Calculated properties

1. amorphous GeSe, reaction Ge-Ge + H2 → Ge-H + H-Ge of one molecule with one Ge-Ge bond, at one 2.65 Å bond picked for a low transition state, with the attacked Ge bonded to 2 Se and 2 Ge, and the leaving Ge to 2 Se and 2 Ge at angles of 92°, 114° and 116° to the bond: r2SCAN+rVV10 (remark: a learned potential made the glass) zero-point contribution to the precursor-state energy (referenced to the gas-phase molecule and pristine glass) 0.10 eV, zero-point energy (ZPE) contribution to the transition state energy, referenced to the isolated molecule and the empty glass 0.07 eV, ZPE correction to the reaction energy (from the gas-phase molecule and pristine glass) 0.13 eV
2. Hf<sub>2</sub>Si<sub>2</sub>O<sub>5</sub>N<sub>2</sub> glass, reaction Hf-O + HBr → Hf-Br + H-O of one molecule with one Hf-O bond, at one 2.02 Å bond picked for a low transition state, with the attacked Hf bonded to 3 O and 2 N, and the leaving O to 1 Si and 1 Hf at an angle of 104° to the bond: r2SCAN+rVV10 (remark: a learned potential made the glass) zero-point contribution to the precursor-state energy (referenced to the gas-phase molecule and pristine glass) 0.06 eV
3. Nb<sub>2</sub>O<sub>5</sub> glass, reaction Nb-O + H2S → Nb-SH + H-O of one molecule with one Nb-O bond, attack at the Nb of one NbO5 unit, 2.01 Å bond taken as typical, leaving O shared by 2 Nb with a bridging angle of 141°: r2SCAN+rVV10 (remark: a learned potential made the glass; other bonds change too) zero-point contribution to the precursor-state energy (referenced to the gas-phase molecule and pristine glass) 0.11 eV
4. methylated silica glass (SiCOH) with three Si atoms per methyl group (simulation cell Si<sub>30</sub>C<sub>10</sub>O<sub>55</sub>H<sub>30</sub>), reaction Si-CH3 + CH3OH → Si-OCH3 + CH4 of one molecule with one Si-CH3 bond, one bond selected for low E<sub>product</sub>, r = 1.83 Å, θ(Si–C–X) = 110°/111°/112°, nearest neighbors of attacked Si: 3 O and 1 C, of leaving C: 3 H and 1 Si: r2SCAN+rVV10 (remark: the glass is a bond-switching model) zero-point contribution to the precursor-state energy (referenced to the gas-phase molecule and pristine glass) 0.05 eV, zero-point energy (ZPE) contribution to the transition state energy, referenced to the isolated molecule and the empty glass -0.02 eV, vibrational zero-point term in the reaction energy (starting from the free molecule and the gas-free glass, ending with the by-product as free gas) -0.02 eV